DFT results

- reaction RuCl2(CO)3(g) + 3 N2O(g) → Ru(s) + 3 CO2(g) + Cl2(g) + 3 N2(g): ωB97M(2) with measured sublimation enthalpies (remark: the same calculation in ωB97M-V missed its lab check) enthalpy of reaction at 298 K -8.08 eV
- reaction Rh(acac)(CO)2(g) + 6 HCOOH(g) → Rh(s) + 13 CO(g) + 13/2 H2(g) + 3 H2O(g), acac: acetylacetonate: ωB97M-V with measured sublimation enthalpies (remark: this method missed its lab check) enthalpy of reaction at 298 K 8.04 eV
- reaction MoH2(EtCp)2(g) + 28 N2O(g) → Mo(s) + 14 CO2(g) + 10 H2(g) + 28 N2(g): CCSD(T) with measured sublimation enthalpies enthalpy of reaction at 298 K -83.43 eV